Calculations on the reaction Si-O + HBr → Si-Br + H-O of one molecule with one Si-O bond in organosilicate glass (SiCOH) with two methyl groups to three Si (modelled as Si27C18O45H54) (at one 1.65 Å bond picked for a low transition state, with the attacked Si bonded to 3 O and 1 C, and the leaving O to 2 Si at an angle of 127° to the bond) with r2SCAN+rVV10 (remark: the glass is a bond-switching model) yield a zero-point contribution to the precursor-state energy (referenced to the gas-phase molecule and pristine glass) of 0.05 eV and a zero-point energy correction to the reaction energy (relative to the free gas and the empty glass) of 0.12 eV.
Calculations on the reaction Si-F + H2 → Si-H + HF of one molecule with one Si-F bond in 7 at.% F-doped silica glass (SiOF) modeled as Si36F8O68 (one typical 1.58 Å bond, first coordination shell of the target Si: 1 × F at 1.58 Å and 3 × O at 1.61, 1.61, 1.61 Å, leaving F 1-fold coordinated by Si) with r2SCAN+rVV10 (remark: the glass is a bond-switching model) yield a zero-point contribution to the precursor-state energy (referenced to the gas-phase molecule and pristine glass) of 0.04 eV, a change in zero-point energy from the isolated gas molecule and empty glass to the transition state of 0.11 eV and a ZPE correction to the reaction energy (relative to the free gas and the empty glass, by-product removed to the gas phase) of 0.14 eV.
Calculations on the reaction Si-C + HCl → Si-Cl + H-C of one molecule with one Si-C bond in hydrogenated amorphous silicon carbonitride (SiCN:H) with 39% H (modelled as Si36N22C28H54) (at one 1.89 Å bond picked for a low transition state and for a low product, with the attacked Si bonded to 1 H, 1 N and 2 C, and the leaving C to 1 H and 3 Si at angles of 90°, 110° and 146° to the bond) with r2SCAN+rVV10 (remark: the glass is a bond-switching model) yield a zero-point contribution to the precursor-state energy (referenced to the gas-phase molecule and pristine glass) of 0.04 eV and a zero-point energy correction to the reaction energy (relative to the free gas and the empty glass) of 0.15 eV.
Calculations on the reaction Si-N + HF → Si-F + H-N of one molecule with one Si-N bond in amorphous SiBCN with 8 at.% H (Si28B24N54C8H10 model) (single bond of length 1.86 Å chosen for a low saddle-point energy, nearest neighbours 3 N and 1 C for the attacked Si and 3 Si for the leaving N, angles to the bond at the latter 107° and 119°) with r2SCAN+rVV10 (remark: the glass is a bond-switching model; this glass's gap and easiest reactions may be those of defects) yield a zero-point contribution to the precursor-state energy (referenced to the gas-phase molecule and pristine glass) of 0.05 eV.